crystal & system & functional & remark & estimated outward kinetic energy of the ejected N atom after a recoil of 6.784 eV [eV] & estimated outward kinetic energy of the ejected N atom after a recoil of 9.226 eV [eV] \\
\hline
initially clean Mo(110) surface with N at a coverage of 7.2 × 10¹⁴ cm⁻² & recoil ejection of N from the surface, 0.84 nm² slab at 0 K, outermost N launched along the outward normal, 3 bonds to substrate Mo & r2SCAN molecular dynamics & not checked against measurements & 0.14 & 2.71 \\